Simulation summary

MnFeCo4Si2 (space group P4/mmm, tetragonal) was studied in DFT-r2SCAN, where its enthalpy of formation equals -0.5 eV per atom.
Cs2KPbF6 (space group Fm-3m, cubic) was studied in DFT-r2SCAN, where its enthalpy of formation equals -2.7 eV per atom.
MnRh2N (space group I4/mmm, tetragonal) was studied in DFT-PBE, where its enthalpy of formation equals 0.0 eV per atom.
CeB2C2 (space group P4/mbm, tetragonal) was studied in DFT-r2SCAN, where its enthalpy of formation equals -0.5 eV per atom.
Within r2SCAN+rVV10, Cs4Fe2O3Se2 (space group P-3m1) is found to have an enthalpy of formation of -1.5 eV per atom.
La2MgSi2 (space group P4/mbm, tetragonal) was studied in DFT-r2SCAN, where its enthalpy of formation equals -0.7 eV per atom.
Within DFT-r2SCAN, Mg2P (space group P-3m1, trigonal) is found to have an enthalpy of formation of -0.5 eV per atom.
Within DFT-r2SCAN, Rb3Pd2Au5 (space group Cmmm, orthorhombic) is found to have an enthalpy of formation of -0.2 eV per atom.